DFT results

Within HSE06 hybrid DFT, MgBeTe2 (Pna21) is found to have a computed smallest valence-to-conduction band separation at the same k-point of 3.27 eV.

Al2SnTe (I-42d) was studied in HSE06 hybrid DFT, where its computed smallest valence-to-conduction band separation at the same k-point equals 1.71 eV.

Within HSE06+D3, KBC2NH9 (P21/c) is found to have a computed smallest valence-to-conduction band separation at the same k-point of 5.11 eV, a density ρ of 1.21 g/cm3 and a decomposition energy (negative if stable) of 144 meV per atom.

Within HSE06 hybrid DFT, KC3O5N4H (P21/c) is found to have a computed smallest valence-to-conduction band separation at the same k-point of 2.56 eV.